{"formula": "α-cristobalite SiO2(101) with 4.9 single silanols per nm²", "case": "band of the O-H stretch of weakly hydrogen-bonded OH bonded to Si (the lower in wavenumber of 2 such; one mode per cell) at the reacting site before the step Hf-O-H* + AlMe3 → Hf-O-AlMe2* + CH4 (earlier: HfCl4 binds at O-H and loses Cl as HCl, then H2O replaces the grafted group's Cl with OH, releasing HCl (three times)), 1.6 nm² cell", "xc": "rev-vdW-DF2", "remark": "not checked against measurements", "infrared intensity (per cell, field normal to the surface) [km/mol]": 15}
{"formula": "reaction Si2H6* + Cl* → SiH3SiH2* + HCl* on Si-terminated tetragonal MoSi2(112) precovered with 4.8 Cl per nm²", "case": "cell cross-section 1.24 nm^2", "xc": "rev-vdW-DF2", "remark": "not checked against measurements; the surface itself rearranges; the layer rearranges into a higher form than its reference, and a lower one may exist", "reaction energy (each species adsorbed separately) [eV]": 0.52}
{"formula": "stepped Rh(100) surface with a single Hf adatom at a close-packed step", "xc": "transition-state theory on RPBE with PBEsol's prefactor", "remark": "the same calculation in r2SCAN+rVV10 missed its lab check on barriers; the prefactor is assumed, and may be tenfold off", "rate per path of descending the step by exchange (25 °C) [s⁻¹]": 0.011, "rate per path of descending the step by exchange (100 °C) [s⁻¹]": 7.8, "rate per path of descending the step by exchange (250 °C) [s⁻¹]": 14000, "rate per path of descending the step by exchange (400 °C) [s⁻¹]": 900000}
{"formula": "Ru(0001) surface with a 1/4 ML p(2×2) oxygen adlayer in hcp hollow sites", "case": "surface Ru atom (bonded to 9 Ru, and to O and C of the adsorbate; 1.2 Å below the adsorbate-free surface's top heavy atom; one of 3 alike) beside intact adsorbed Cr(CO)6, adsorbed at an areal density of 0.99/nm²", "xc": "r²SCAN on r²SCAN+rVV10 geometries", "remark": "at best metastable, as a reacted form is lower", "Bader charge of Ru (ground state) [e]": 0.20, "Bader charge of Ru (with the core hole, counting its charge) [e]": -0.12}
{"formula": "a-InGaZnO4 obtained at a quenching rate of 270 K ps⁻¹", "case": "O atom (neighbours Ga at 1.87 Å (which has 4 O), Zn at 2.06 Å (4 O), Ga at 2.18 Å (5 O), In at 2.23 Å (5 O)), no defects, quench #5, broadening = 1 eV, energy calibrated to expt. ZnO peak", "xc": "r²SCAN with a full core hole", "remark": "not checked against measurements; a learned potential made the glass", "peak cross-section of the O K-edge absorption (1st of 2 peaks) [Mb]": 1.28, "peak cross-section of the O K-edge absorption (2nd of 2 peaks) [Mb]": 0.76}
{"formula": "isolated slab with 8 metal-atom layers built from bulk ferroelectric Pca21 HfO2 in the (101) orientation", "case": "polar direction c, surface excess of 3 O per 36 Å² on each side, as peroxo species", "xc": "PBEsol on r²SCAN+rVV10 geometries", "remark": "not checked against measurements; includes the effect of the field from its faces' net charge; the bare film is only metastable", "energy change from the bare film (per O added as a peroxide, taking up O2, negative if favorable) [eV]": 0.163}
{"formula": "amorphous In-Ga oxide (In:Ga = 1:2)", "case": "O atom (bonded to 1 In and 2 Ga; 3.49 Å from the defect) at an O vacancy holding one H (charge -1; as H on metal; the missing O was bonded to 1 In and 2 Ga; nearest metals Ga at 1.6 Å, In at 1.7 Å, Ga at 2.1 Å, Ga at 3.2 Å and Ga at 3.8 Å)", "xc": "r2SCAN", "remark": "not checked against measurements; a learned potential made the glass; metals trap two of the electrons, and in HSE06 such forms are almost never as stable as charge +1; without the cell's charged background, about 0.2 eV higher per unit of positive charge; with the core hole its sign may differ", "initial-state O 1s binding-energy shift (relative to its element's mean in the defect-free film) [eV]": 0.27, "initial-state O 1s binding-energy shift (relative to the same atom without the defect) [eV]": -0.19}
{"formula": "aluminum nitride", "case": "Sc_Al-Y_Al associate, charge -1, spin 1/2, about C1 symmetry, nucleus: Y with 5 N at 2.15 to 3.00 Å, part of the defect, 3.05 Å from the atom with the most spin", "xc": "PBEsol on HSE06 geometries", "remark": "hardly checked against measurements for such a metal; the isotropic part lacks core polarization", "isotropic ⁸⁹Y hyperfine coupling a [MHz]": -34.5, "axial ⁸⁹Y hyperfine coupling b (A∥ = a + 2b) [MHz]": -9.18}
{"formula": "2×1-reconstructed Si(100) with each dimer atom terminated by one H", "case": "reaction Si-H* + FeCp2 → Si-Fe(C5H5)* + CpH (ligand exchange on a hydrogen-ended surface), periodic surface cell, 1.18 nm²", "xc": "r²SCAN+rVV10", "remark": "not checked against measurements; a spin crossing wasn't calculated", "activation barrier (from the adsorbed state) [eV]": 2.09, "transition-state energy (relative to the separated reactants) [eV]": 1.57, "reverse barrier (from an intermediate) [eV]": 0.15}
{"formula": "alpha-alumina", "sg": "R-3c", "case": "C_O-Mg_Al associate, charge -1, spin 1, about C1 symmetry, nucleus: Al with 5 O at 1.85 to 1.99 Å and 1 C at 2.07 Å, 2.07 Å from the atom with the most spin", "xc": "r²SCAN on HSE06 geometries", "remark": "the isotropic part lacks core polarization", "isotropic ²⁷Al hyperfine coupling a [MHz]": 35.6, "axial ²⁷Al hyperfine coupling b (A∥ = a + 2b) [MHz]": 5.98}
{"formula": "Ni at the bcc Mo Σ13 (510)[001] symmetric tilt boundary", "case": "on the most open Mo site of the GB, 1 solute/0.76 nm²", "xc": "r2SCAN", "remark": "this method missed its lab check", "segregation energy from a substitutional site in bulk Mo (negative if bound) [eV]": -0.04}
{"formula": "4H-SiC", "sg": "P63mc", "case": "S on C's site next to S on C's site, 4H polytype, charge +1, spin 1/2, on the hexagonal site of C and the quasi-cubic site of C, about Cs symmetry, nucleus: Si with 4 C at 1.88 to 1.89 Å, 2.71 Å from the atom with the most spin", "xc": "PBEsol on HSE06 geometries", "net spin on the atom (in its Voronoi cell) [electrons]": 0.046}